Computed values

crystal	symmetry	functional	result
SrGdCuSe2S	No. 63	r2SCAN meta-GGA	mean Bader charge (Sr) 1.54 e; mean Bader charge (Gd) 1.85 e; mean Bader charge (Cu) 0.34 e; mean Bader charge (Se) -1.23 e; mean Bader charge (S) -1.28 e
ScPd5Au2	No. 55	r2SCAN meta-GGA	mean Bader charge (Sc) 1.70 e; mean Bader charge (Pd) -0.18 e; mean Bader charge (Au) -0.39 e
Ta5Nb2Ni6	No. 166	r2SCAN meta-GGA	mean Bader charge (Ta) 0.65 e; mean Bader charge (Nb) 0.67 e; mean Bader charge (Ni) -0.76 e
Ca2Pd3Ge	No. 166	r2SCAN meta-GGA	mean Bader charge (Ca) 1.35 e; mean Bader charge (Pd) -0.79 e; mean Bader charge (Ge) -0.32 e
C5H14Cl4N3Sb	P-1	r2SCAN+rVV10	mean Bader charge (N) -1.29 e; mean Bader charge (H) 0.12 e; mean Bader charge (Sb) 1.68 e; mean Bader charge (C) 0.61 e; mean Bader charge (Cl) -0.63 e
Rh2CuZn3	No. 123	r2SCAN meta-GGA	mean Bader charge (Rh) -0.53 e; mean Bader charge (Cu) -0.08 e; mean Bader charge (Zn) 0.38 e
La3MgO	No. 221	r2SCAN+rVV10	mean Bader charge (La) 0.71 e; mean Bader charge (Mg) -0.64 e; mean Bader charge (O) -1.48 e
orthorhombic molybdenum nickel boride	-	r2SCAN meta-GGA	mean Bader charge (Mo) 0.84 e; mean Bader charge (Ni) -0.28 e; mean Bader charge (B) -0.70 e
SmPd2Ga2	No. 139	r2SCAN meta-GGA	mean Bader charge (Sm) 1.63 e; mean Bader charge (Pd) -0.77 e; mean Bader charge (Ga) -0.04 e
VIr2Pt	No. 123	r2SCAN meta-GGA	mean Bader charge (V) 1.40 e; mean Bader charge (Ir) -0.42 e; mean Bader charge (Pt) -0.56 e
Li6Ir2O7	No. 2	r2SCAN meta-GGA	mean Bader charge (Li) 0.90 e; mean Bader charge (Ir) 1.65 e; mean Bader charge (O) -1.24 e
Ti3NiIr2GaAl2	No. 38	r2SCAN meta-GGA	mean Bader charge (Ti) 1.47 e; mean Bader charge (Ni) -2.35 e; mean Bader charge (Ir) -2.60 e; mean Bader charge (Ga) -0.08 e; mean Bader charge (Al) 1.61 e
Zr3RhPt2Zn3	No. 189	r2SCAN meta-GGA	mean Bader charge (Zr) 1.70 e; mean Bader charge (Rh) -1.14 e; mean Bader charge (Pt) -1.89 e; mean Bader charge (Zn) -0.07 e
Ba6RhAgAu2	R3	r2SCAN meta-GGA	mean Bader charge (Ba) 1.01 e; mean Bader charge (Rh) -1.89 e; mean Bader charge (Ag) -1.22 e; mean Bader charge (Au) -1.47 e
silicon disulfide	No. 14	r2SCAN+rVV10	mean Bader charge (Si) 2.70 e; mean Bader charge (S) -1.35 e
hcp Tb	P63/mmc	r2SCAN meta-GGA	mean Bader charge (Tb) 0.00 e
MgAu11	No. 65	r2SCAN meta-GGA	mean Bader charge (Mg) 1.66 e; mean Bader charge (Au) -0.15 e
Rb2TcI4Cl2	C2/m	r2SCAN+rVV10	mean Bader charge (Rb) 0.85 e; mean Bader charge (Tc) 1.28 e; mean Bader charge (I) -0.44 e; mean Bader charge (Cl) -0.60 e
Y4ZnGa3	No. 25	r2SCAN meta-GGA	mean Bader charge (Y) 1.56 e; mean Bader charge (Zn) -1.46 e; mean Bader charge (Ga) -1.60 e
W2Mo13	P-1	r2SCAN meta-GGA	mean Bader charge (W) -0.16 e; mean Bader charge (Mo) 0.03 e
Cs4Re6S13	No. 15	r2SCAN+rVV10	mean Bader charge (Cs) 0.82 e; mean Bader charge (Re) 0.99 e; mean Bader charge (S) -0.71 e
monoclinic rubidium dihydrogen phosphate	No. 11	r2SCAN meta-GGA	mean Bader charge (Rb) 0.91 e; mean Bader charge (H) 0.67 e; mean Bader charge (P) 3.88 e; mean Bader charge (O) -1.53 e
KCeGeS4	No. 4	r2SCAN+rVV10	mean Bader charge (K) 0.85 e; mean Bader charge (Ce) 1.92 e; mean Bader charge (Ge) 1.39 e; mean Bader charge (S) -1.04 e
Ag2AlGeSe4	No. 82	r2SCAN+rVV10	mean Bader charge (Ag) 0.34 e; mean Bader charge (Al) 2.21 e; mean Bader charge (Ge) 0.83 e; mean Bader charge (Se) -0.93 e
iron orthosilicate	No. 62	r2SCAN+U	mean Bader charge (Fe) 1.49 e; mean Bader charge (Si) 3.30 e; mean Bader charge (O) -1.57 e
Mg5Ga4Bi	P4/mmm	r2SCAN meta-GGA	mean Bader charge (Mg) 1.51 e; mean Bader charge (Ga) -1.63 e; mean Bader charge (Bi) -1.05 e
AgI	P63mc	r2SCAN+rVV10	mean Bader charge (Ag) 0.31 e; mean Bader charge (I) -0.31 e
HfAlB4	No. 191	r2SCAN meta-GGA	mean Bader charge (Hf) 1.57 e; mean Bader charge (Al) 2.36 e; mean Bader charge (B) -0.98 e
MgScVS4	No. 74	r2SCAN meta-GGA	mean Bader charge (Mg) 1.68 e; mean Bader charge (Sc) 1.89 e; mean Bader charge (V) 1.59 e; mean Bader charge (S) -1.29 e
SrCa2LaCo	No. 123	r2SCAN meta-GGA	mean Bader charge (Sr) 0.72 e; mean Bader charge (Ca) 1.05 e; mean Bader charge (La) 0.40 e; mean Bader charge (Co) -2.94 e
Fr2Ga2Sb2O7	P-3m1	r2SCAN meta-GGA	mean Bader charge (Fr) 0.88 e; mean Bader charge (Ga) 1.96 e; mean Bader charge (Sb) 1.84 e; mean Bader charge (O) -1.34 e
InIBr	No. 5	r2SCAN+rVV10	mean Bader charge (In) 1.01 e; mean Bader charge (I) -0.43 e; mean Bader charge (Br) -0.58 e